Simulation summary

* HfWTi2O8 (Imm2): PBEsol net magnetic moment μ 0.13 μB per atom
* orthorhombic Ca3Mn2O7 (Cmcm, no. 63), biaxial ε∥ = -3.6%, (001) plane: PBEsol net magnetic moment μ 0.50 μB per atom
* orthorhombic Hg2Mn2N (Cmmm, no. 65), in the unit cell of Mg2Mn2N: AM05 net magnetic moment μ 0.00 μB per atom
* MgNi3Si2O8 (P-3m1): r²SCAN net magnetic moment μ 0.00 μB per atom
* hexagonal RbCrS2O6 (P6_3mc, no. 186): PBE+U net magnetic moment μ 0.30 μB per atom
* trigonal Na2NiO2 (P-3m1, no. 164): LDA (VWN)+U net magnetic moment μ 0.30 μB per atom
* monoclinic CuMn2AsSe4 (Cm, no. 8): LDA net magnetic moment μ 0.00 μB per atom
* ScHfMn4 (F-43m): PBEsol net magnetic moment μ 0.30 μB per atom
* SrCo3Sn4O12 (Im-3): PBE+U net magnetic moment μ 0.15 μB per atom
* orthorhombic Ni2AuAg (Pmm2, no. 25): PBEsol net magnetic moment μ 0.16 μB per atom
* orthorhombic Cr2OSI2 (Pmm2, no. 25), at p = 3 GPa: rev-vdW-DF2 net magnetic moment μ 1.00 μB per atom
* rhombohedral NaV3S2O14 (R32, no. 155): PBE+U net magnetic moment μ 0.00 μB per atom
* rock-salt TmAs (Fm-3m): PBEsol (remark: doubtful: the cells may be in different spin or electronic states, so their differences needn't come from the stated change) net magnetic moment μ 0.79 μB per atom
* Fe3Co3Pt2 (Pmmm), +1.5% uniaxial strain along [100]: rSCAN net magnetic moment μ 1.88 μB per atom
* cubic NiO (nickel(II) oxide) (Fm-3m, no. 225), -3% biaxial strain in (110), no Poisson relaxation: PBE net magnetic moment μ 0.79 μB per atom
* CaMnBi2 (P4/nmm), +4.5% shear strain between [110] and [001]: PBEsol (remark: not the ground state) net magnetic moment μ 0.94 μB per atom
* trigonal Mn2SbCl (P3m1, no. 156), in the unit cell of Mn2AsCl: PBEsol net magnetic moment μ 1.83 μB per atom
* α-molybdenum trichloride, biaxial ε∥ = -1.2%, (001) plane: HSE06@PBE net magnetic moment μ 0.00 μB per atom
* monoclinic LiFeP2O7 (lithium iron(III) pyrophosphate) (P2_1, no. 4), biaxial ε∥ = -3%, (001) plane: PBEsol net magnetic moment μ 0.45 μB per atom
* monoclinic PtCrO2 (C2/m, no. 12), uniaxial strain ε = +1.2% along [001]: LDA net magnetic moment μ 0.00 μB per atom
* monoclinic ordered FeW0.5Mo0.5O4 (P2, no. 3), biaxial ε∥ = +1.6%, (010) plane: PBE net magnetic moment μ 0.67 μB per atom
* SrMnSi2O6 (C2/c): PBE+U net magnetic moment μ 0.00 μB per atom
* ThNi5 (P6/mmm), +1.5% biaxial strain in the (0001) plane, other dimensions held: LDA net magnetic moment μ 0.11 μB per atom
* FePtNi2 (Pmmm), -0.8% biaxial strain in the (001) plane: PBEsol net magnetic moment μ 1.07 μB per atom
* hematite (iron(III) oxide), alternating spin-up and spin-down (10-10) planes: WC net magnetic moment μ 0.00 μB per atom [observed: Fe2O3 (α (hematite), R-3c): saturation moment per atom = 0.002 μB (in a saturating field, along perpendicular to [111], weak ferromagnetic moment of canted antiferromagnet)]
* orthorhombic Eu2YGe3Si2 (Fdd2, no. 43): PBE+U net magnetic moment μ 0.00 μB per atom
* hexagonal ScCoO3 (P6_3/mmc, no. 194), at p = 3 GPa: PW91 net magnetic moment μ 0.33 μB per atom
* TiBr3, sheet, +0.75% biaxial strain in its plane: PBEsol net magnetic moment μ 0.25 μB per atom
* tetragonal FePt2Ni (P4/mmm, no. 123): vdW-DF-C09 net magnetic moment μ 1.19 μB per atom
* tetragonal Fe2CoPt2 (I4mm, no. 107): PBE net magnetic moment μ 1.58 μB per atom
* orthorhombic TiOHCl (Pmm2, no. 25): MS2 net magnetic moment μ 0.10 μB per atom
* trigonal LiCoMnF6 (P321, no. 150): r²SCAN net magnetic moment μ 0.11 μB per atom